Simulation summary

Crystal  Space group  Functional  Bader partial charge averaged over Au sites [e]  Bader partial charge averaged over Ga sites [e]  Bader partial charge averaged over S sites [e]
AuGa4S7  Pmn21  r²SCAN+rVV10  0.27  1.31  -0.78